DFT results

r2SCAN+U predicts that rhombohedral barium nickel oxide Ba6Ni5O15 (space group R32, rhombohedral) has an enthalpy of formation of -2.0 eV per atom. r2SCAN+U predicts that orthorhombic copper tungsten oxide Cu3WO5 (space group Aem2, orthorhombic) (remark: the magnetic order is undecided) has a magnetic moment per atom of 0.1 Bohr magnetons per atom. HSE06 gives BiRuO4 (space group Cmcm) a largest local moment of 1.33 μ_B and a magnetization of 0.00 T. r2SCAN gives Y3IrO6 (space group R-3) a G of 37 GPa and a Young's modulus (Y) of 99 GPa. r2SCAN gives the (10-12) surface of hexagonal SrPtAl intermetallic (space group P-6m2, hexagonal) an E_surf of 0.8 J/m2. the RPA on formation and cohesion (on r2SCAN's orbitals) predicts that hexagonal Ti5Si3C (space group P63/mcm, hexagonal) (remark: from hcp Ti) has a RPA energy of formation ΔEf of -0.80 eV per atom. r2SCAN+rVV10 predicts that monoclinic bismuth platinum titanium oxide BiPtTiO6 (space group C2, monoclinic) has a calculated energy gap of 1.0 eV. r2SCAN predicts that orthorhombic yttrium niobium oxide YNbO3 (space group Pnma, orthorhombic) has an enthalpy of formation of -3.0 eV per atom. r2SCAN gives orthorhombic palladium hafnium oxide PdHf2O6 (space group Pca21, orthorhombic) a crystallographic density Dx of 9.20 g/cm^3, an E_hull (compound itself excluded from the hull) of 53 meV per atom and a cohesive energy per atom of 6.39 eV per atom. r2SCAN predicts that the (210) surface of cubic Fe8Rh7Ag intermetallic (space group Pm-3m, cubic) has an E_surf of 2.1 J/m2. r2SCAN predicts that monoclinic aluminum rhodium zirconium oxide AlRhZrO5 (space group Cc, monoclinic) has an enthalpy of formation of -2.7 eV per atom. r2SCAN gives tetragonal Mn6Cu3Ga intermetallic (space group P4mm, tetragonal) a largest local moment of 3.74 μ_B, a magnetization of 0.01 T, an unsigned degree of spin polarisation at EF of 8 % and an energy gain of the FM state over the most stable alternative spin configuration of -250 meV per magnetic atom.